Relaxed structures from a DFT study of one Kr atom in amorphous Nb2O5

They can include metastable forms, forms that only their symmetry keeps from distorting, and reference structures, such as a clean host or a free molecule. Many lattices were held, and may come from another functional. Learned potentials proposed many of the starting structures, and made any amorphous part.

A cell of the film with one added Kr (1 Kr, 30 Nb and 75 O atoms), relaxed in r2SCAN+rVV10:
106
Lattice="11.1454 -0.0552 -0.0802 -0.0556 11.7971 -0.0985 -0.0822 -0.0988 11.8725" pbc="T T T"
O 10.329 6.739 -0.053
Nb 0.565 5.352 0.156
O 2.046 6.538 0.229
O 8.201 10.351 0.176
O 4.659 4.935 0.331
O 5.398 10.499 0.563
O 0.257 0.217 0.687
Nb 9.186 8.551 0.723
O 2.265 2.238 0.917
Nb 3.791 6.777 0.91
O 7.552 4.646 1.063
O 2.784 11.284 1.114
O 7.409 8.276 1.348
O 4.906 2.842 1.506
O 3.595 8.517 1.464
O 10.171 9.786 1.746
Nb 5.989 4.609 1.806
O 0.21 5.43 2.041
Nb 4.031 10.343 2.048
O 5.489 6.513 2.092
O 9.463 7.317 2.246
Nb 10.656 11.572 2.325
O 9.326 0.864 2.464
O 2.982 5.612 2.454
O 7.047 2.251 2.775
O 5.005 0.131 2.911
O 9.541 3.718 2.876
Nb 9.61 5.666 3.087
Nb 6.763 7.835 3.104
O 1.032 0.935 3.152
O 1.344 7.776 3.246
O 5.425 9.075 3.209
Nb 5.141 1.909 3.304
O 7.662 5.874 3.604
O 2.834 10.049 3.598
O 5.561 4.095 3.701
Nb 1.636 5.866 3.686
O 3.36 2.289 3.804
Nb 8.604 2.409 3.784
O 1.3 4.033 4.293
O 10.534 11.07 4.304
Nb 1.575 2.206 4.413
O 10.717 5.987 4.438
Nb 2.235 8.609 4.693
O 7.472 8.58 4.683
O 8.201 0.688 4.926
O 10.508 1.944 4.937
O 5.704 6.845 4.891
O 7.807 3.534 5.031
O 2.565 6.673 5.092
O 5.697 1.57 5.16
Nb 6.432 5.066 5.173
O 3.96 8.842 5.72
Nb 9.97 0.346 5.787
O 0.817 8.979 5.835
Nb 5.798 8.65 5.855
O 1.914 1.566 6.101
O 6.157 10.629 6.177
O 5.003 4.449 6.285
Nb 6.709 0.59 6.379
O 7.493 5.494 6.724
O 9.761 10.337 6.894
O 8.501 0.717 7.285
O -0.014 0.741 7.479
O 6.022 8.028 7.531
Nb 0.253 9.632 7.601
O 1.905 10.536 7.587
O 2.802 3.326 7.845
O 5.906 1.278 7.945
Nb 1.646 1.79 8.079
Nb 4.419 4.264 8.094
O 0.332 3.2 8.403
O 6.295 3.854 8.449
O 3.297 0.82 8.581
Nb 7.673 5.124 8.571
O 4.188 5.959 8.617
O 9.128 6.532 8.573
O 0.348 8.059 8.618
Nb 9.362 11.588 8.73
O 3.77 8.771 8.946
Nb 3.248 10.568 8.96
O 10.828 10.496 9.185
O 8.905 3.933 9.402
O 7.888 10.858 9.4
Nb 5.269 7.614 9.481
O 5.015 11.107 9.54
Nb 5.16 1.276 9.744
O 6.697 6.256 9.66
Nb 10.319 7.097 9.783
O 9.617 1.359 9.88
Nb 10.491 3.033 9.906
O 4.478 3.164 9.949
O 1.18 1.538 10.102
O 0.004 5.395 10.079
O 6.291 8.937 10.246
O 2.29 10.895 10.42
O 9.213 8.404 10.645
O 6.527 0.876 10.922
O 4.435 7.18 11.106
Nb 6.62 10.649 11.122
O 3.791 1.222 11.204
O 2.133 4.146 11.263
O 10.822 3.42 11.718
Kr 0.969 8.965 11.724
Nb 1.785 0.628 11.779
Nb 3.564 3.162 11.774

A cell of the film with one added Kr (1 Kr, 30 Nb and 75 O atoms), relaxed in r2SCAN+rVV10:
106
Lattice="11.7653 0.346 0.4624 0.3379 11.7713 0.1932 0.4582 0.1955 11.7374" pbc="T T T"
O 2.002 7.223 0.293
O 4.153 9.009 0.535
O 4.399 5.939 0.886
O 6.969 7.853 0.886
Nb 3.648 10.739 0.976
O 4.182 2.107 1.116
O 8.569 4.966 1.095
O 2.611 4.059 1.197
Nb 3.333 7.548 1.554
O 8.657 1.037 1.827
Nb 4.415 4.073 1.774
O 2.138 0.278 1.946
O 11.333 7.342 1.97
O 11.692 12.015 1.965
Nb 2.244 2.172 2.103
O 8.814 7.174 2.236
O 2.349 9.449 2.186
O 4.841 10.974 2.403
Nb 0.839 10.487 2.683
O 7.121 3.528 2.777
O 5.025 7.684 2.773
Nb 7.054 8.11 2.81
O 7.171 9.945 2.753
O 0.601 2.503 2.895
Nb 8.41 5.033 3.021
O 2.257 7.023 3.024
O 9.643 3.309 3.245
Nb 8.201 1.984 3.271
O 3.467 2.826 3.269
O 11.169 9.618 3.315
O 6.365 1.079 3.435
O 4.649 5.06 3.373
Nb 10.359 7.864 3.546
O 6.999 6.149 3.578
O 10.08 5.703 3.843
Nb 6.118 11.181 3.884
O 0.977 4.983 4.231
O 8.647 8.349 4.347
Nb 11.257 4.108 4.353
O 1.006 11.126 4.362
Nb 5.064 6.505 4.558
O 8.683 0.867 4.72
Nb 1.501 6.696 4.804
O 6.14 8.248 4.795
O 11.387 7.559 5.034
O 8.159 4.306 5.075
O 4.63 11.435 5.099
O 3.419 6.844 5.281
O 7.292 10.587 5.338
O 1.431 8.663 5.523
O 10.931 3.489 5.903
O 5.811 5.669 6.043
Nb 7.568 8.559 6.218
Nb 0.782 10.219 6.226
O 10.759 10.833 6.476
Nb 8.831 11.591 6.525
Nb 7.56 4.968 6.613
O 8.206 6.783 6.628
O 1.294 6.064 6.69
O 2.191 11.569 6.701
Nb 4.008 11.766 6.819
O 6.381 3.251 7.057
O 8.644 9.71 7.192
O 7.071 0.589 7.285
O 9.389 1.267 7.29
O 4.049 1.663 7.366
O 6.165 8.424 7.474
O 3.616 4.493 7.634
O 8.568 4.022 7.934
O 4.62 10.432 7.87
O 3.569 7.267 7.968
O 0.867 9.767 8.116
Nb 7.999 2.199 8.174
Nb 4.81 3.23 8.199
Nb 2.21 5.852 8.253
Nb 4.653 8.534 8.691
O 5.819 4.871 9.079
O 1.545 4.171 9.161
O 6.264 2.172 9.366
O 1.238 6.825 9.491
O 3.225 9.386 9.687
O 8.807 1.922 9.811
Nb 1.494 10.07 9.886
O 0.894 11.919 9.87
O 3.98 2.897 10.03
O 5.357 7.591 10.126
Kr 7.294 10.143 10.107
O 3.568 5.462 10.354
Nb 5.706 5.743 10.656
O 7.585 6.163 10.704
Nb 2.387 4.105 10.791
Nb 5.526 1.907 11.166
O 10.427 7.327 11.318
Nb 0.693 0.873 11.434
O 12.288 9.338 11.441
O 4.953 12.01 11.366
O 9.917 11.296 11.451
Nb 9.138 1.157 11.55
O 0.937 5.144 11.56
O 2.361 11.052 11.616
O 10.851 2.131 11.681
O 1.911 2.317 11.75
O 7.15 1.343 11.793
O 5.921 4.063 11.78
Nb 12.384 7.359 11.908
Nb 8.793 6.837 11.989

A cell of the film with one added Kr (1 Kr, 30 Nb and 75 O atoms), relaxed in r2SCAN+rVV10:
106
Lattice="11.7653 0.346 0.4624 0.3379 11.7713 0.1932 0.4582 0.1955 11.7374" pbc="T T T"
O 2.016 7.219 0.299
O 4.153 9.005 0.532
O 4.408 5.94 0.879
O 6.988 7.879 0.878
Nb 3.648 10.733 0.95
O 4.181 2.098 1.094
O 8.548 4.96 1.098
O 2.626 4.055 1.193
Nb 3.343 7.544 1.572
O 8.652 1.014 1.822
Nb 4.431 4.07 1.768
O 2.122 0.277 1.918
O 11.353 7.337 2.002
O 11.689 11.953 1.953
Nb 2.249 2.17 2.094
O 8.814 7.163 2.246
O 2.348 9.443 2.184
O 4.811 10.979 2.414
Nb 0.846 10.471 2.707
O 7.098 3.524 2.758
O 5.028 7.691 2.755
Nb 7.06 8.117 2.805
O 7.154 9.952 2.752
O 0.602 2.501 2.877
Nb 8.394 5.029 3.022
O 2.257 7.013 3.025
O 9.63 3.304 3.228
Nb 8.184 1.979 3.253
O 3.483 2.811 3.257
O 6.343 1.081 3.422
O 4.626 5.072 3.363
O 11.182 9.604 3.36
O 6.984 6.154 3.574
Nb 10.358 7.85 3.563
O 10.064 5.693 3.853
Nb 6.091 11.185 3.874
O 0.971 4.973 4.226
Nb 11.248 4.099 4.339
O 8.642 8.368 4.336
O 1.026 11.135 4.381
Nb 5.051 6.512 4.552
O 8.656 0.885 4.72
Nb 1.495 6.682 4.812
O 6.12 8.26 4.782
O 8.13 4.281 5.053
O 11.377 7.531 5.054
O 4.637 11.409 5.137
O 3.415 6.888 5.27
O 7.286 10.596 5.329
O 1.4 8.655 5.526
O 10.923 3.474 5.886
O 5.764 5.642 6.029
Nb 7.533 8.605 6.202
Nb 0.767 10.216 6.228
O 8.121 6.789 6.541
O 10.745 10.844 6.478
Nb 8.817 11.61 6.532
Nb 7.531 4.968 6.582
O 1.348 6.042 6.688
O 2.206 11.53 6.74
Nb 4.019 11.75 6.856
O 6.382 3.245 7.052
O 8.603 9.747 7.203
O 7.076 0.605 7.311
O 9.392 1.295 7.283
O 4.045 1.661 7.371
O 6.154 8.451 7.471
O 3.623 4.479 7.638
O 8.56 4.059 7.914
O 4.654 10.455 7.948
O 3.602 7.241 7.967
O 0.839 9.758 8.12
Nb 8.018 2.229 8.177
Nb 4.82 3.222 8.2
Nb 2.243 5.843 8.273
Kr 10.435 7.508 8.332
Nb 4.652 8.533 8.704
O 5.821 4.879 9.075
O 1.552 4.164 9.17
O 6.277 2.19 9.368
O 1.281 6.819 9.519
O 3.193 9.344 9.677
O 8.822 1.976 9.82
Nb 1.471 10.052 9.883
O 0.869 11.898 9.889
O 3.984 2.885 10.033
O 5.407 7.626 10.128
O 3.579 5.46 10.347
Nb 5.72 5.748 10.653
O 7.597 6.162 10.701
Nb 2.399 4.097 10.795
Nb 5.526 1.893 11.155
O 5.002 11.971 11.344
Nb 0.702 0.855 11.45
O 10.451 7.304 11.38
O 9.813 11.269 11.385
Nb 9.12 1.139 11.537
Nb 0.646 7 11.475
O 12.277 9.329 11.454
O 0.949 5.131 11.576
O 2.391 11.048 11.587
O 10.854 2.089 11.698
O 1.911 2.315 11.747
O 7.153 1.363 11.797
O 5.927 4.071 11.772
Nb 8.796 6.837 11.998

A cell of the film with one added Kr (1 Kr, 30 Nb and 75 O atoms), relaxed in r2SCAN+rVV10:
106
Lattice="11.7653 0.346 0.4624 0.3379 11.7713 0.1932 0.4582 0.1955 11.7374" pbc="T T T"
O 2.021 7.274 0.27
O 4.162 9.05 0.549
O 4.394 5.963 0.884
O 6.863 7.897 0.91
Nb 3.665 10.773 0.977
O 4.152 2.129 1.095
O 2.588 4.092 1.193
O 8.599 5.195 1.179
Nb 3.331 7.574 1.557
Nb 4.402 4.091 1.748
O 8.653 0.826 1.795
O 2.13 0.31 1.945
O 11.394 7.346 1.993
O 11.725 11.981 1.992
Nb 2.213 2.209 2.099
O 8.892 7.661 2.107
O 2.36 9.475 2.208
O 4.817 11.014 2.462
O 7.147 3.376 2.669
O 4.997 7.706 2.792
Nb 7.087 8.191 2.823
O 7.159 10.02 2.796
Nb 0.885 10.516 2.753
O 0.571 2.505 2.896
Nb 8.319 4.848 3.038
O 2.248 7.021 3.003
Nb 8.247 1.801 3.224
O 3.444 2.86 3.255
O 9.627 3.183 3.251
O 4.741 5.036 3.344
O 11.212 9.642 3.392
O 6.372 1.075 3.543
O 7.083 6.181 3.471
Nb 10.367 7.912 3.52
O 10.007 5.673 3.711
Nb 6.068 11.188 3.953
O 0.991 4.946 4.186
Nb 11.213 4.145 4.307
O 8.672 8.346 4.414
O 1.078 11.162 4.439
Nb 5.067 6.519 4.509
O 8.755 0.706 4.662
Nb 1.483 6.656 4.781
O 6.174 8.231 4.781
O 11.376 7.481 5.012
O 8.081 4.244 5.055
O 3.425 6.813 5.237
O 4.609 11.429 5.197
O 7.27 10.546 5.382
O 1.414 8.631 5.5
O 10.851 3.594 5.875
O 5.818 5.679 6.003
Nb 7.594 8.518 6.231
Nb 0.776 10.168 6.236
O 10.758 10.767 6.441
Nb 8.826 11.52 6.519
Nb 7.522 4.939 6.598
O 1.299 6.057 6.672
O 8.214 6.73 6.654
O 2.248 11.415 6.871
Nb 4.046 11.75 6.941
O 6.313 3.238 7.046
O 7.026 0.57 7.226
O 8.645 9.672 7.239
O 9.364 1.203 7.255
O 3.978 1.689 7.433
O 6.159 8.39 7.454
O 3.644 4.55 7.621
O 8.519 3.929 7.875
O 3.573 7.296 7.941
O 4.798 10.488 8
Nb 7.941 2.124 8.136
O 0.746 9.678 8.121
Nb 4.785 3.264 8.214
Nb 2.219 5.897 8.245
Nb 4.671 8.551 8.686
O 1.604 4.199 9.141
O 5.85 4.89 9.104
O 6.248 2.165 9.361
O 1.242 6.869 9.478
O 3.196 9.411 9.613
O 8.77 1.784 9.759
Nb 1.464 10.069 9.828
O 0.912 11.909 9.863
Kr 10.394 4.627 9.955
O 3.985 2.926 10.062
O 5.387 7.654 10.127
O 3.587 5.507 10.357
Nb 5.746 5.786 10.672
Nb 2.404 4.155 10.794
O 7.592 6.252 10.755
Nb 5.532 1.927 11.167
O 10.45 7.484 11.337
O 9.701 11.107 11.351
O 5.024 12 11.371
Nb 0.73 0.841 11.458
Nb 9.089 0.996 11.486
O 0.948 5.194 11.539
O 12.325 9.404 11.493
O 2.415 11.09 11.602
O 10.808 1.937 11.672
O 1.859 2.357 11.749
O 7.158 1.398 11.817
O 5.937 4.092 11.787
Nb 12.389 7.412 11.914
Nb 8.803 7.024 12.024

A cell of the film with one added Kr (1 Kr, 30 Nb and 75 O atoms), relaxed in r2SCAN+rVV10:
106
Lattice="11.7653 0.346 0.4624 0.3379 11.7713 0.1932 0.4582 0.1955 11.7374" pbc="T T T"
O 2.024 7.258 0.268
O 4.15 9.047 0.553
O 4.392 5.954 0.897
O 6.842 7.876 0.889
Nb 3.657 10.771 0.967
O 4.154 2.13 1.103
O 2.587 4.089 1.202
O 8.559 5.178 1.152
Nb 3.316 7.565 1.561
O 8.652 0.819 1.795
Nb 4.403 4.091 1.768
O 2.114 0.308 1.938
O 11.386 7.379 1.975
O 11.721 11.946 2.002
Nb 2.209 2.208 2.101
O 8.886 7.675 2.068
O 2.344 9.469 2.215
O 4.788 11.006 2.488
O 7.094 3.374 2.653
O 4.986 7.709 2.787
Nb 7.077 8.187 2.793
O 7.161 10.021 2.769
Nb 0.893 10.512 2.792
O 0.549 2.501 2.866
Nb 8.272 4.836 3.017
O 2.232 7.013 3.005
Nb 8.219 1.8 3.215
O 9.586 3.195 3.193
O 3.435 2.857 3.265
O 4.725 5.045 3.364
O 11.216 9.65 3.439
O 6.352 1.062 3.526
O 7.066 6.195 3.459
Nb 10.356 7.919 3.502
O 9.983 5.686 3.628
Nb 6.069 11.165 3.933
Nb 11.188 4.189 4.22
O 0.994 4.925 4.183
O 8.661 8.344 4.385
Nb 5.063 6.541 4.519
O 1.122 11.16 4.481
O 8.74 0.741 4.666
Nb 1.469 6.637 4.784
O 6.166 8.263 4.766
O 8.05 4.255 5.031
O 11.357 7.439 4.985
O 3.415 6.834 5.233
O 4.673 11.356 5.251
O 7.315 10.554 5.37
O 1.35 8.601 5.513
O 10.687 3.688 5.763
O 5.828 5.71 6.013
Nb 7.597 8.546 6.215
Nb 0.779 10.156 6.258
O 10.765 10.831 6.475
Nb 8.819 11.543 6.529
Nb 7.545 4.969 6.589
O 8.237 6.753 6.612
O 1.309 6.044 6.676
O 2.38 11.225 6.932
Nb 4.144 11.687 7
O 6.344 3.265 7.059
O 9.358 1.277 7.232
O 8.651 9.687 7.238
O 7.047 0.585 7.261
O 4.013 1.664 7.43
Kr 0.574 2.113 7.352
O 6.168 8.369 7.44
O 3.618 4.514 7.643
O 8.544 4.01 7.912
O 3.602 7.275 7.949
Nb 7.978 2.189 8.147
O 0.686 9.67 8.141
O 4.94 10.493 8.109
Nb 4.795 3.247 8.212
Nb 2.231 5.905 8.254
Nb 4.696 8.544 8.702
O 5.826 4.89 9.113
O 1.555 4.252 9.186
O 6.258 2.182 9.368
O 1.26 6.896 9.481
O 3.184 9.4 9.568
O 8.808 1.883 9.774
Nb 1.445 10.045 9.832
O 0.863 11.869 9.915
O 3.977 2.918 10.058
O 5.397 7.655 10.148
O 3.59 5.5 10.37
Nb 5.745 5.776 10.682
O 7.602 6.232 10.725
Nb 2.408 4.147 10.804
Nb 5.54 1.937 11.173
O 10.456 7.392 11.292
O 9.72 11.168 11.312
O 5.047 12 11.389
Nb 0.731 0.828 11.489
Nb 9.112 1.05 11.486
O 12.313 9.39 11.506
O 0.938 5.181 11.563
O 2.438 11.083 11.59
O 10.834 1.984 11.7
O 7.175 1.427 11.813
O 1.873 2.344 11.75
O 5.935 4.091 11.795
Nb 12.385 7.387 11.901
Nb 8.796 7.005 12.001

A cell of the film with one added Kr (1 Kr, 30 Nb and 75 O atoms), relaxed in r2SCAN+rVV10:
106
Lattice="11.7653 0.346 0.4624 0.3379 11.7713 0.1932 0.4582 0.1955 11.7374" pbc="T T T"
O 1.998 7.312 0.303
O 4.175 9.038 0.545
O 1.721 10.734 0.461
O 4.386 5.953 0.887
O 6.849 7.881 0.906
O 4.142 2.134 1.129
Nb 3.663 10.722 1.092
O 2.56 4.085 1.163
O 8.579 5.178 1.183
Nb 3.32 7.583 1.581
O 8.611 0.814 1.728
Nb 4.373 4.1 1.756
O 11.353 0.481 1.974
O 11.382 7.298 1.982
O 2.246 0.345 2.141
Nb 2.185 2.215 2.142
O 8.897 7.678 2.077
O 2.511 9.405 2.404
O 4.885 10.981 2.481
Nb 0.945 10.535 2.603
O 7.149 3.353 2.667
O 5.016 7.697 2.803
Nb 7.092 8.19 2.81
O 7.207 10.019 2.808
O 0.565 2.521 2.968
Nb 8.305 4.837 3.046
O 2.257 6.914 2.999
Nb 8.267 1.791 3.186
O 9.626 3.179 3.223
O 11.257 9.662 3.221
O 3.421 2.944 3.261
O 4.792 5.041 3.344
O 7.108 6.198 3.484
Nb 10.38 7.961 3.482
O 6.392 1.072 3.552
O 9.988 5.681 3.689
Nb 6.117 11.179 3.976
Nb 11.18 4.18 4.309
O 0.97 4.928 4.269
O 1.093 11.1 4.342
O 8.701 8.352 4.413
Nb 5.091 6.518 4.516
O 8.766 0.706 4.632
Nb 1.502 6.646 4.783
O 6.198 8.238 4.792
O 11.4 7.514 4.95
O 8.059 4.231 5.061
O 3.44 6.792 5.239
O 4.672 11.399 5.242
O 7.311 10.535 5.388
O 1.433 8.606 5.468
O 10.684 3.664 5.85
O 5.845 5.689 6.023
Nb 0.78 10.17 6.107
Nb 7.627 8.508 6.234
O 10.752 10.792 6.346
Nb 8.838 11.526 6.497
Nb 7.539 4.929 6.619
O 1.298 6.101 6.702
O 8.24 6.719 6.659
O 2.296 11.283 6.839
Nb 4.073 11.711 6.972
O 6.289 3.24 7.053
O 6.995 0.571 7.195
O 9.327 1.212 7.246
O 8.675 9.675 7.234
O 3.941 1.676 7.423
O 6.188 8.4 7.469
O 3.596 4.539 7.637
O 8.489 3.916 7.944
O 3.618 7.284 7.942
O 0.605 9.62 8.006
Nb 7.879 2.1 8.142
Kr 12.072 2.378 8.107
O 4.816 10.494 8.096
Nb 4.75 3.254 8.205
Nb 2.212 5.926 8.27
Nb 4.702 8.538 8.702
O 5.796 4.87 9.117
O 1.52 4.302 9.174
O 6.175 2.157 9.371
O 1.298 7.007 9.489
O 3.155 9.341 9.639
Nb 1.374 9.842 9.682
O 8.675 1.652 9.754
O 1.303 11.694 9.961
O 3.896 2.907 10.053
O 5.402 7.64 10.143
O 3.556 5.497 10.377
Nb 5.73 5.759 10.69
Nb 2.376 4.147 10.81
O 7.586 6.198 10.758
Nb 5.415 1.887 11.171
O 10.44 7.358 11.287
O 9.446 10.896 11.343
O 4.762 12.028 11.394
Nb 0.701 0.77 11.511
Nb 8.946 0.804 11.456
O 10.768 1.614 11.473
O 0.909 5.191 11.528
O 12.196 9.383 11.489
O 7.016 1.227 11.776
O 1.788 2.315 11.786
O 5.896 4.058 11.777
Nb 12.369 7.407 11.915
Nb 8.789 6.995 12.017

A cell of the film with one added Kr (1 Kr, 30 Nb and 75 O atoms), relaxed in r2SCAN+rVV10:
106
Lattice="11.7653 0.346 0.4624 0.3379 11.7713 0.1932 0.4582 0.1955 11.7374" pbc="T T T"
O 2.049 7.254 0.258
O 4.188 9.054 0.529
O 4.423 5.961 0.869
O 6.887 7.849 0.899
Nb 3.688 10.78 0.973
O 4.205 2.138 1.108
O 2.618 4.09 1.175
O 8.635 5.147 1.18
Nb 3.363 7.582 1.536
Nb 4.426 4.101 1.743
O 8.702 0.9 1.797
O 2.163 0.311 1.941
O 11.416 7.353 1.965
O 11.739 12.028 1.958
Nb 2.25 2.212 2.088
O 8.917 7.63 2.091
O 2.379 9.482 2.181
O 4.859 11.008 2.425
O 7.177 3.41 2.729
Nb 0.895 10.533 2.7
O 5.029 7.707 2.775
Nb 7.111 8.189 2.798
O 7.198 10.021 2.76
O 0.608 2.526 2.877
O 2.286 7.046 2.993
Nb 8.369 4.881 3.062
Nb 8.28 1.841 3.245
O 3.467 2.874 3.253
O 9.664 3.21 3.281
O 4.764 5.051 3.342
O 11.215 9.664 3.33
O 6.407 1.08 3.507
O 7.111 6.193 3.484
Nb 10.395 7.93 3.494
O 10.058 5.697 3.714
Nb 6.116 11.192 3.924
O 1.031 4.987 4.175
Nb 11.273 4.168 4.31
O 8.697 8.363 4.39
O 1.052 11.163 4.387
Nb 5.104 6.531 4.507
O 8.777 0.729 4.671
Nb 1.521 6.703 4.77
O 6.197 8.261 4.76
O 11.415 7.529 4.987
O 8.161 4.304 5.097
O 4.622 11.456 5.122
O 3.462 6.838 5.232
O 7.295 10.584 5.37
O 1.453 8.668 5.496
O 10.931 3.613 5.881
O 5.868 5.707 6.005
Nb 7.616 8.551 6.208
Nb 0.815 10.216 6.228
O 10.793 10.822 6.499
Nb 8.856 11.564 6.534
Nb 7.577 4.987 6.636
O 1.332 6.074 6.654
O 8.252 6.784 6.663
O 2.216 11.565 6.754
Nb 4.029 11.791 6.852
O 6.403 3.264 7.054
O 9.406 1.291 7.228
O 8.677 9.7 7.21
O 7.094 0.591 7.274
O 4.063 1.696 7.382
O 6.183 8.425 7.439
O 3.671 4.535 7.62
O 3.594 7.301 7.937
O 4.683 10.463 7.888
O 8.587 4.028 7.951
O 0.893 9.746 8.112
Nb 8.025 2.203 8.15
Nb 4.84 3.262 8.204
Nb 2.241 5.881 8.227
Nb 4.689 8.555 8.669
O 1.588 4.197 9.128
O 5.88 4.9 9.079
O 6.304 2.192 9.363
O 1.275 6.855 9.463
O 3.26 9.405 9.672
O 8.845 1.873 9.772
Nb 1.531 10.086 9.869
O 0.929 11.935 9.855
O 4.022 2.922 10.03
O 5.391 7.612 10.107
Kr 7.303 10.141 10.101
O 3.608 5.484 10.338
Nb 5.773 5.783 10.655
O 7.637 6.211 10.736
Nb 2.422 4.139 10.767
Nb 5.579 1.945 11.166
O 10.476 7.388 11.296
Nb 0.738 0.884 11.421
Nb 0.656 7.039 11.429
O 12.339 9.373 11.448
O 9.94 11.246 11.383
O 5.011 12.043 11.372
Nb 9.178 1.107 11.505
O 0.963 5.168 11.525
O 2.414 11.091 11.596
O 10.864 2.102 11.676
O 1.93 2.344 11.729
O 7.203 1.375 11.789
O 5.965 4.084 11.778
Nb 8.835 6.966 12.015
